Crystal	Case	Theory	Remark	Result
clean (110) facet of W	reaction MoCl5 → MoCl4* + Cl* at a full inhibitor layer of pyridine (bound by pyridine → C5H4N* + ½ H2; 4.7 per nm²), at a gas pressure of 10 Pa, in a 1.48 nm² simulation cell	transition-state theory on r²SCAN+rVV10	not checked against measurements; each molecule is taken to wait as the bound ion; from a constrained structure, not a true saddle; the adsorbed precursor is ionized, so this holds only at about one per cell; the inhibitors move aside, over an unknown barrier; the top may be a constrained point on the way into the layer; with estimated vibrations	Arrhenius parameter Ea for the rate constant from the adsorbed state at 400 °C 0.92 eV; log10 of the forward prefactor in s⁻¹ at 400 °C, with the adsorbed state as the initial state 12.2; log10 of the rate constant from the adsorbed state in s⁻¹ at 400 °C 5.3; log10(forward TOF / s⁻¹) at 400 °C, without the back reaction 4.1
clean (0001) facet of Ru	reaction [C2H5O]* + MoCl5 → Cl* + [C2H5O]MoCl4 at a full inhibitor layer of ethanol (bound by EtOH → C2H5O* + ½ H2; 5.7 per nm²), at a gas pressure of 10 Pa, in a 1.57 nm² simulation cell	transition-state theory on rev-vdW-DF2//r²SCAN+rVV10	not checked against measurements; a lower path may exist; from a constrained structure, not a true saddle; the adsorbed precursor is ionized, so this holds only at about one per cell; the products lie above the transition state; the top may be a constrained point on the way into the layer; with estimated vibrations	Arrhenius parameter Ea for the rate constant from the adsorbed state at 400 °C 1.00 eV; log10 of the rate constant from the adsorbed state in s⁻¹ at 400 °C 4.7
amorphous SiO2 surface with an OH density of 4.1 nm⁻²	reaction [CH3O3S]* + MoO2Cl2 → Cl* + [CH3O3S]MoO2Cl at a full inhibitor layer of methanesulfonic acid (bound by MeSO3H + OH* → CH3SO3* + H2O; 3.4 per nm²), at a gas pressure of 10 Pa, in a 1.45 nm² simulation cell	transition-state theory on ωB97M-V//r²SCAN+rVV10	not checked against measurements; an unconfirmed saddle; one patch of a glass that a learned potential made; the slab has a lower form; with estimated vibrations	Arrhenius parameter Ea for the rate constant from the adsorbed state at 400 °C 1.55 eV; log10 of the rate constant from the adsorbed state in s⁻¹ at 400 °C 0.8; log10(k_rev/s⁻¹) at 400 °C 5.5; log10 γ (γ = reaction probability per collision) at 400 °C -11.7
amorphous InGaZnO4 surface with an OH density of 6.9 nm⁻²	reaction O-H* + SiMe3(NMe2) → O-SiMe3* + HNMe2 (SiMe3(NMe2) = (dimethylamino)trimethylsilane), at a gas pressure of 10 Pa, in a 1.16 nm² simulation cell	transition-state theory on r²SCAN+rVV10	this method missed its lab check on sticking probabilities; one patch of a glass that a learned potential made; the slab has a lower form	Arrhenius parameter Ea for the rate constant from the adsorbed state at 250 °C 0.61 eV; log10 of the forward prefactor in s⁻¹ at 250 °C, with the adsorbed state as the initial state 12.6; log10 of the rate constant from the adsorbed state in s⁻¹ at 250 °C 6.8; log10(k_rev/s⁻¹) at 250 °C -0.1; log10 γ (γ = reaction probability per collision) at 250 °C -3.6